{"formula": "indium gallium zinc oxide", "sg": "R3m", "case": "Na atom occupying an In lattice site, atoms exchanged with reservoirs of the pure elements", "xc": "rev-vdW-DF2 with HSE06 band edges", "remark": "not checked against measurements", "E_form (E_F at midgap) [eV]": 3.45, "thermodynamically stable charge state at E_F = E_VBM + E_g/2 [e]": -2}
{"formula": "AlH2Cl adsorbed on Al/Ni-terminated NiAl(110)", "xc": "rev-vdW-DF2", "vibrational zero-point energy change accompanying adsorption [eV]": 0.06, "net Bader charge of the adsorbate [e]": -0.05, "work-function difference between the surface with and without the adsorbate, one adsorbate per 0.94 nm² [eV]": 0.42, "maximum harmonic vibrational wavenumber of the adsorbate [cm^-1]": 1604}
{"formula": "cyclo[C(C)CHCHCHCH]* + O* → cyclo[C(C)CCHCHCH]* + OH* on Ir(211)", "xc": "harmonic transition-state theory on r2SCAN+rVV10//rev-vdW-DF2", "remark": "the same calculation in rev-vdW-DF2 missed its lab check on barriers; the barrier may be too low, as DFT didn't follow the whole path", "base-10 logarithm of the per-site forward rate constant in s⁻¹ at 200 °C and unit coverages": -4.1, "base-10 logarithm of the per-site forward rate constant in s⁻¹ at 300 °C and unit coverages": -1.1, "base-10 logarithm of the per-site forward rate constant in s⁻¹ at 400 °C and unit coverages": 1.1, "log10 of the reverse rate constant in s⁻¹ at 300 °C, per site at unit coverages": -0.3}
{"formula": "the gas-phase dissociation SiMeF3 → SiMeF2 + F", "xc": "r2SCAN-D4//ωB97X-D3(BJ)", "remark": "not checked against measurements", "D_0 [eV]": 6.90}
{"formula": "amorphous SiOCN with 11% H (modelled as Si40O40N18C10H14)", "case": "reaction Si-N + H2 → Si-H + H-N of one molecule with one Si-N bond, lowest found in a search over such bonds", "xc": "PBE0-D3(BJ) on r2SCAN+rVV10 geometries", "remark": "barely checked against measurements; the glass is a bond-switching model; probably about 0.2 eV too low, to judge by coupled cluster on molecules", "transition state energy E_TS (referenced to the free gas and pristine glass) [eV]": 1.72}
{"formula": "isolated MgO(100) slab of 8 cation planes built from the B1 (Fm-3m) phase", "case": "adsorbate-free", "xc": "one-shot HSE06 on r2SCAN+rVV10 orbitals and geometries", "remark": "not checked against measurements; the k-mesh can miss a band edge", "mean ionization potential (IP) of the top and bottom surfaces [eV]": 6.26, "average electron affinity (EA) of the top and bottom surfaces [eV]": 1.15, "calculated band-gap energy (counting any surface states) [eV]": 5.10}
{"formula": "anatase cell of 24 TiO2 units in which lanthanum replaces 2 of the titanium atoms and 1 oxygen atom is missing", "case": "energetically preferred among the configurations studied, mechanically free, space group No. 25 (Pmm2)", "xc": "GGA-PBEsol", "remark": "not checked against measurements; the anatase cell is partly reconstructed", "lowest zone-center optical phonon frequency of the 71-atom cell without LO-TO splitting [cm^-1]": 39, "max. optical phonon freq. at Γ (71-atom cell, no NAC) [cm^-1]": 948}
{"formula": "freestanding Hf0.5Zr0.5O2 membrane with (110) faces and 3 cation layers, derived from the monoclinic P21/c polymorph", "case": "Hf and Zr alternating from plane to plane, clean and uncapped", "xc": "LDA on r2SCAN+rVV10 geometries", "remark": "not checked against measurements", "energy of the uncleaved crystal above the bulk monoclinic phase (space group P21/c) [meV per cation]": 0.3}